According to AFQMC, GaAl2N3 (Imm2, orthorhombic) has a cohesive energy of 5.421 eV atom⁻¹.
According to revPBE0, SnBr2I2 (C2/c, monoclinic) (P = 1.5 GPa) has a calculated bandgap energy of 3.63 eV.
At the mBEEF level, Na4SSe (P4/mmm) shows a cell volume per atom of 24.2 Å3/atom.
At the HSE06 level, VInSbF6 (P3) (-1% biaxial strain in the (0001) plane) shows a calculated bandgap energy of 2.58 eV.
According to PET-MAD-S 1.6 (machine-learned potential), SrCaLa4In2N2 (I4/mmm, tetragonal) has a formation enthalpy of -1.00 eV atom⁻¹.
At the MEAM (force field) level, FePd (I41/amd) (-0.5% biaxial strain in the (001) plane) shows a cell volume per atom of 13.5 Å3/atom.
According to HISS+SOC, TiNbAu (P4/nmm) has a cell volume per atom of 17.0 Å3/atom.
At the optB86b-vdW level, Al6P2As3Sb (P3m1, trigonal) shows a calculated min. direct gap of 0.491 eV.
At the PET-OMat-S (machine-learned potential) level, Zr2VCN2 (Cm, monoclinic) shows a formation enthalpy of -0.91 eV atom⁻¹.
Measurements on unstrained ZnTe (zincblende, F-43m) find a static permittivity of 10.1 (single crystal, clamped). At the r²SCAN level, wurtzite ZnTe (ε_biax = -2.4% in the (10-10) plane) shows a low-frequency dielectric constant of 9.9.
According to r²SCAN, Au6CdAg (Cmmm, orthorhombic) has a formation enthalpy of -0.11 eV atom⁻¹.
At the MACE-MPA-0 (machine-learned potential) level, Co2Al2PbSi (Imma, orthorhombic) shows a formation enthalpy of -0.13 eV atom⁻¹.
At the MACE-MPA-0 (machine-learned potential) level, akimotoite (MgSiO3) (R-3, rhombohedral) (under +4.5% shear between [11-20] and [0001]) shows a lowest optical phonon frequency at Γ (imaginary shown as negative) of 257.4 cm^-1.
According to r²SCAN, HgSiF6 (R-3) (remark: doubtful; without LO-TO splitting) has a highest phonon wavenumber at q = 0 (without LO–TO splitting) of 697 cm^-1.
According to MACE-MPA-0 (machine-learned potential), YTiO (P4/nmm, tetragonal) has an elastic stiffness coefficient c44 of 53.21 GPa, a ν (Hill average) of 0.293, a longitudinal sound speed in the polycrystalline material of 5.909 km/s, a transverse sound velocity vt of the polycrystalline aggregate of 3.197 km/s and a Debye temperature derived from elastic moduli of 424.0 K.
At the r²SCAN+D4 level, Li6PO5I (F-43m, cubic) shows a formation enthalpy of -2.30 eV atom⁻¹.